Simulation summary

Calculations on monoclinic Rh2KSbTe3 in Pm with HSE06 hybrid DFT yield a calculated band gap of 0.00 eV.